Simulation summary

LaSiP2F [Pca21]; r2SCAN; shear modulus: 47 GPa; Young's modulus: 119 GPa
PbCuGe2O6 [P21/c]; r²SCAN+U; shear modulus: 45 GPa; Young's modulus: 119 GPa